First-principles data

crystal & space group & case & functional & remark & log₁₀ solubility of I (I/host atomic ratio) at 100 °C & log₁₀ solubility of I (I/host atomic ratio) at 400 °C & log₁₀ solubility of I (I/host atomic ratio) at 800 °C \\
\hline
IrSi & Pnma & interstitial I atom, kick-out configuration with I on the Si site, in equilibrium with 1 bar I2, provided no compound precipitates & RPBE on rescaled r2SCAN geometries & not checked against measurements; the lowest interstitial has a host atom off its site, which may take a high barrier to reach; the small cell strains the interstitial, raising its energy & -85.0 & -49.2 & -32.6 \\